Within r²SCAN, an O atom (bonded to 1 In and 2 Zn; 3.07 Å from the defect) at interstitial H (charge -1; as H on metal; nearest metals Zn at 1.6 Å, Zn at 2.0 Å, Zn at 2.6 Å, Ga at 3.1 Å and Ga at 3.2 Å) in amorphous InGaZnO4 of low density (5.53 g/cm³) (remark: not checked against measurements; a learned potential made the glass; usually not the lowest form at this charge; without the cell's charged background, about 0.2 eV higher per unit of positive charge; with the core hole its sign may differ) is found to have an initial-state O 1s core-level shift (CLS) from the mean O binding energy in the defect-free film of -0.57 eV and a ΔE_B(O 1s, initial state) with respect to the same site in the defect-free cell of -0.62 eV.

a zero-bias MIM junction of FE ZrO2(111) (Pca2_1) with Ru(0001) on both sides (abrupt-interface single-domain slab with 6 cation planes, film lattice imposed in plane on hcp Ru, zero of polarization at cubic fluorite) was studied in TASK on r2SCAN+rVV10 geometries (remark: the same calculation in HSE06 missed its lab check), where its conduction-band offset from the electrode Fermi level (P away from the interface) equals 1.96 eV, its electron barrier Φ_e at the interface with positive bound polarization charge equals 2.21 eV, its hole barrier Φ_h at the interface with negative bound polarization charge equals 3.12 eV and its φ_Bp at the interface where P points from the film into the electrode equals 2.88 eV.

Within scalar-relativistic r2SCAN, a single gas-phase pair of neutral Na and Co atoms (lowest electronic state found, unrestricted calculation) is found to have a difference between the numbers of majority- and minority-spin electrons at 1.8 Å of 2, a difference between the numbers of majority- and minority-spin electrons at 2 Å of 2 and a difference between the numbers of majority- and minority-spin electrons at 2.2 Å of 2.

The reaction Ru(dmbd)(CO)3 → Ru(CO)3* + dmbd* (Ru(dmbd)(CO)3 = tricarbonyl(2,3-dimethylbutadiene)ruthenium) on bare Pt(111) slab (1.07 nm² surface unit cell, gas-phase pressure of 10 Pa) was studied in transition-state theory on optB88-vdW//r2SCAN+rVV10 (remark: r2SCAN+rVV10 missed its lab check on sticking probabilities; its electronic state is in doubt; no saddle was found; the adsorbed molecule has a nearly broken bond; the product can fall back, so it assumes a further step that takes 1 s; with estimated vibrations), where its lg(r_net / s⁻¹) per site, competing pathways excluded, T = 150 °C equals -9.5, its lg(r_net / s⁻¹) per site, competing pathways excluded, T = 250 °C equals -7.7, its lg(r_net / s⁻¹) per site, competing pathways excluded, T = 350 °C equals -6.4 and its lg(r_net / s⁻¹) per site, competing pathways excluded, T = 450 °C equals -5.6.

Within harmonic transition-state theory on optB88-vdW//rev-vdW-DF2, the reaction Ir(cod)(Cp)* + O* → Ir(cyclo[CCH2CH2CHCHCH2CH2CH])(Cp)* + OH* on Ir(111) (cod: 1,5-cyclooctadiene) (remark: the same calculation in rev-vdW-DF2 missed its lab check on barriers; a lower path, on which other bonds change too, may exist) is found to have a log10(k_f/s⁻¹) at 200 °C, per site at unit coverages of 6.1, a log10(k_f/s⁻¹) at 300 °C, per site at unit coverages of 7.3, a log10(k_f/s⁻¹) at 400 °C, per site at unit coverages of 8.2 and a log10 of the backward rate constant in site⁻¹ s⁻¹ at 300 °C and unit coverages of -10.7.

Within a mean-field microkinetic model on optB88-vdW//rev-vdW-DF2 (worse than guessing on published processes), the Ru(C6H6)(chd)/purge/O2/purge cycle for thermal Ru ALD on Ru(0001) (doses: 10 Pa for 2 s then 100 Pa for 10 s, with 5 s purges, chd: 1,3-cyclohexadiene) (remark: this model missed its lab check; depends on steps whose barriers are unknown; the model has no sink for the precursor's carbon, so any that stays limits growth) is found to have an onset temperature of the ALD window in a scan from 50 to 400 °C of 325 °C.

Within RPBE, aluminium oxide (space group R-3c) (corundum-type, under pure shear stress along [-1100] on (0001)) is found to have a shear stress (true) at 1.4% applied shear strain of 1.68 GPa, a shear stress (true) at 3.5% applied shear strain of 4.19 GPa, a shear stress (true) at 7% applied shear strain of 8.25 GPa, a shear stress (true) at 10.5% applied shear strain of 11.9 GPa, a shear stress (true) at 14% applied shear strain of 14.9 GPa and a shear stress (true) at 17.5% applied shear strain of 16.9 GPa.

Within r²SCAN, polar orthorhombic (Pca21) ZrO2 with In on 6.25% of the cation sites and Nb on 6.25% of the cation sites (fully relaxed Zr28In2Nb2O64 supercell, one special quasi-random structure) (remark: not checked against measurements) is found to have a B_H of 192 GPa and a shear modulus G (VRH) of 101 GPa.

Within r²SCAN, an In atom (bonded to 5 O and 1 H; to 6 O without the defect; 1.96 Å from the defect) at an O vacancy holding one H (charge +1; as H on metal; the missing O was bonded to 3 In and 1 Ga; nearest metals In at 2.2 Å, In at 2.3 Å, Zn at 2.8 Å, In at 2.8 Å and Ga at 3.3 Å) in a-In–Ga–Zn–O with cation ratio In:Ga:Zn = 4:1:1 (remark: not checked against measurements; a learned potential made the glass; without the cell's charged background, about 0.2 eV higher per unit of positive charge; with the core hole its sign may differ) is found to have an initial-state In 1s core-level shift (CLS) from the mean In binding energy in the defect-free film of 0.10 eV and a ΔE_B(In 1s, initial state) with respect to the same site in the defect-free cell of 0.33 eV.

The reaction Ru(tmm)(CO)3 → Ru(CO)3* + tmm* (Ru(tmm)(CO)3 = tricarbonyl(trimethylenemethane)ruthenium) at a full inhibitor layer of benzenethiol (bound by PhSH → C6H5S* + ½ H2; 5.4 per nm²) on bare Cu(111) slab (1.48 nm² surface unit cell, gas-phase pressure of 10 Pa) was studied in transition-state theory on r2SCAN+rVV10 (remark: not checked against measurements; a surface atom is drawn up, over an unknown barrier; from a constrained structure, not a true saddle; its electronic state is in doubt; the final products' energy is unknown; with estimated vibrations), where its lg(r_net / s⁻¹) per site, competing pathways excluded, T = 150 °C equals -41.3, its lg(r_net / s⁻¹) per site, competing pathways excluded, T = 250 °C equals -33.5 and its lg(r_net / s⁻¹) per site, competing pathways excluded, T = 350 °C equals -28.2.

Within harmonic transition-state theory on rev-vdW-DF2, the reaction BH2F* → BHF* + H* on Rh(111) (remark: this method missed its lab check on barriers; the path may rise further; only an estimate, as no saddle converged; further bonds break past the saddle) is found to have a log10 of the forward rate coefficient in s⁻¹ at 200 °C of 12.1, a log10 of the forward rate coefficient in s⁻¹ at 300 °C of 12.1, a log10 of the forward rate coefficient in s⁻¹ at 400 °C of 12.1, a log10 of the backward rate constant in site⁻¹ s⁻¹ at 300 °C and unit coverages of 2.9 and a log10 γ at 300 °C, γ = reaction probability per gas-surface collision of -0.8.

Within RPBE on rescaled r2SCAN geometries, a freestanding 0.4 nm thick membrane with (010) surface orientation, made of Ru2Si (space group Pnma) (2-layer slab at 300 K, current in the [001] direction) (remark: not checked against measurements; very sensitive to the Fermi level) is found to have a Sharvin conductance per unit width of 1.80 G₀/nm, an area-normalized ballistic conductance of 0.345 ×10¹⁵ S/m², a ballistic conductance per unit area relative to bulk of 0.647 and a σ/σ_bulk in the constant relaxation time approximation with τ = τ_bulk of 0.496.